First-principles data

C3HfZr2 (P-3m1, trigonal) was studied in DFT-r2SCAN, where its atomic volume equals 13 Å³/atom.
SrLa2Te4 (I-42d) was studied in DFT-HSE06, where its atomic volume equals 33 Å³/atom.
Within DFT-r2SCAN, Al9Mn3Sr (C2/m, monoclinic) is found to have an atomic volume of 17 Å³/atom.
Nb3Se2 (I4/mmm, tetragonal) was studied in vdW-DF3-opt2, where its atomic volume equals 19 Å³/atom.
Within DFT-r2SCAN, Ni5GaS (P4/mmm) is found to have an atomic volume of 11 Å³/atom.
Within DFT-HSE06, YCr(BO3)2 (R-3) is found to have an atomic volume of 10 Å³/atom.
Within revTPSS, CuLaMg4 (P-62m, hexagonal) is found to have an atomic volume of 23 Å³/atom.
Within DFT-HSE06, Ag2GeMgS4 (Pc, monoclinic) is found to have an atomic volume of 23 Å³/atom.